First-principles data

We ran r2SCAN+rVV10 on Na3AlTe3 (sodium aluminum telluride) (space group Pnma) and found that its effective static dielectric constant seen by a point charge is 9.9.
When RaZrS3 (radium zirconium sulfide) (space group Pnma) is calculated with r2SCAN+rVV10, the effective static dielectric constant seen by a point charge is 77.2.
We ran DFT-r2SCAN on Ba2ZrTiS6 (space group Pc) and found that its effective static dielectric constant seen by a point charge is 126.8.
We ran DFT-r2SCAN on YWN3 (space group C2/c) and found that its effective static dielectric constant seen by a point charge is 14.9.